Simulation summary

When the gas-phase dissociation Mg(SiMe3)Cl⁻ → MgCl + SiMe3⁻ is calculated with ωB97M-V//ωB97X-D3(BJ) (remark: not checked against measurements), the dissociation energy at 0 K is 2.14 eV.
We ran HSE on a nearest-neighbor V_C–Sc_Si pair in 4H-SiC (in its lowest form at each charge) (remark: the spin is unsure; not checked against measurements) and found that its transition level above the valence band top at a hydrostatic volume change of -1.5% (0/-1) is 2.003 eV, its transition level above the valence band top at a hydrostatic volume change of +1.5% (0/-1) is 2.008 eV, its transition level above the valence band top at -2% biaxial strain in the (001) plane (0/-1) is 1.767 eV, its transition level above the valence band top at +2% biaxial strain in the (001) plane (0/-1) is 2.060 eV, its transition level above the valence band top at -1% strain under uniaxial stress along [100] in the most favourable orientation (0/-1) is 1.884 eV and its transition level above the valence band top at +1% strain under uniaxial stress along [100] in the most favourable orientation (0/-1) is 1.987 eV.
We ran DD-PBE0 on HSE06 geometries on C on O's site next to Mg on Hf's site in HfZrO4 (Pc) (polar orthorhombic phase, Hf and Zr in alternate (001) planes, charge +1, spin 1/2, on the O site with 2 Hf and 1 Zr at a mean 2.11 Å, about C1 symmetry, nucleus: O with 1 C at 1.38 Å, 1 Mg at 2.12 Å, 1 Zr at 2.31 Å and 1 Hf at 2.67 Å, 1.38 Å from the atom with the most spin) (remark: this charge is never the stable one) and found that its isotropic ¹⁷O hyperfine coupling a is -16.1 MHz, its axial ¹⁷O hyperfine coupling b (A∥ = a + 2b) is -19.7 MHz, its quadrupole coupling eQVzz/h of ¹⁷O is -7.38 MHz and its net spin on the atom (in its Voronoi cell) is 0.111 electrons.
We ran rev-vdW-DF2 on the dissociation of adsorbed OH into adsorbed H and O on Al-terminated NiAl(100) and found that its O-H distance in the transition state (breaking bond) is 1.42 Å, its magnitude of the transition state's imaginary frequency (rigid slab) is 1405 cm-1, its net Bader charge on the adsorbate in the transition state is -1.81 e and its zero-point correction to the forward barrier is -0.19 eV.
We ran r2SCAN-D4//ωB97X-D3(BJ) on the gas-phase ion-pair formation e⁻ + Se(NH2)(OtBu) → Se(NH2)⁻ + OtBu⁺ (rearranged) + e⁻ (remark: not checked against measurements) and found that its thermochemical threshold energy at 0 K is 6.77 eV.
When a C atom (in C3H9Si; bonded to 3 H and Si) of reacted SiMe3Cl (split into C3H9Si (on Ta) and Cl (on Ta)) on bare Ta(110) (coverage 0.81 per nm²) is calculated with r2SCAN on r2SCAN+rVV10 geometries (remark: other products may be lower), the Bader charge of C (ground state) is -0.74 e, the Bader charge of C (with the core hole, counting its charge) is -1.40 e and the adsorbate's gain of Bader electrons with the core hole (which overstates the charge transfer) is 0.58.
When the recoil ejection of F from the surface of pristine Mo(110) after an uptake of 4.8 F atoms nm⁻² (kick along the outward normal to the F atom, which has 3 F-Mo bonds to the surface and is outermost, 0.84 nm² cell at 0 K) is calculated with r2SCAN molecular dynamics (remark: this method missed its lab check on differences between elements' cohesive energies; the fragment may still share charge with the slab where its flight was stopped; from the kinematics of one elastic head-on hit from behind, so not a sputtering threshold), the minimum He ion energy to give the threshold recoil is 9.47 eV, the minimum Ne ion energy to give the threshold recoil is 5.45 eV, the minimum Ar ion energy to give the threshold recoil is 6.23 eV, the minimum Kr ion energy to give the threshold recoil is 9.04 eV, the minimum Xe ion energy to give the threshold recoil is 12.3 eV and the minimum electron energy to give the threshold recoil is 45.2 keV.
When O interstitial near the amorphous HfO₂/amorphous Al₂O₃ interface (5.1 Å into the amorphous Al2O3 from interface 2, bonded to 2 O at charge +2, bonded to 3 Al at charge -2, Fermi level at the VBM of amorphous HfO2, against O2 molecules) is calculated with HSE (remark: one site in one model; its depth differs with its charge; not checked against measurements), the formation energy (charge +2) is -0.47 eV and the formation energy (charge +1) is 0.56 eV.
When hydrogen interstitial (H_i) in a-In-Ga-Zn-O with In:Ga:Zn = 2:1:2 (mean over samples) is calculated with HSE06 (relaxed in HSE06) + transition-state theory with r2SCAN prefactors (remark: a learned potential made the glass; the activation energy is too high, to judge by measurements), the log10 of the defect's diffusivity in cm²/s (at 100 °C, Fermi level at the conduction band minimum, with trapping at charge -1) is -17.9.
When a free-standing (110) slab, 1.19 nm thick, of ZrSi₂ (#63) (20 atomic layers, both faces Si-terminated and cut 0.37 Å above the next Si layer, 300 K, current along [001]) is calculated with RPBE on rescaled r2SCAN geometries (remark: not checked against measurements), the ballistic conductance per width is 3.88 G₀/nm, the ballistic conductance per cross-sectional area is 0.250 ×10¹⁵ S/m², the ratio to the bulk's ballistic conductance per area is 0.657 and the ratio to the bulk's conductivity (at the same constant relaxation time) is 0.370.
When F on O's site next to Si on Hf's site in HfO2 (Pca21) (charge 0, spin 1/2, on the O site with 3 Hf at a mean 2.10 Å, about C1 symmetry, nucleus: Si with 3 O at 1.69 to 1.72 Å, part of the defect and with the most spin) is calculated with HSE (remark: this charge is never the stable one; the electron may be partly the host's own), the net spin on the atom (in its Voronoi cell) is 0.599 electrons, the net s spin on the atom (in its PAW sphere) is 0.180 electrons, the net p spin on the atom (in its PAW sphere) is 0.165 electrons and the net d spin on the atom (in its PAW sphere) is 0.013 electrons.
We ran r²SCAN on Au_Ti in tetragonal SrTiO₃ (charge -1) (remark: such values missed their lab check) and found that its initial-state O 1s binding-energy shift from the perfect crystal (mean over 2 atoms 2.0 Å from the defect's centre, the lower in value of 2 sorts there) is 0.56 eV, its initial-state O 1s binding-energy shift from the perfect crystal (mean over 2 atoms 2.0 Å from the defect's centre, the higher in value of 2 sorts there) is 0.65 eV and its initial-state O 1s binding-energy shift from the perfect crystal (mean over 2 atoms 2.3 Å from the defect's centre) is -0.40 eV.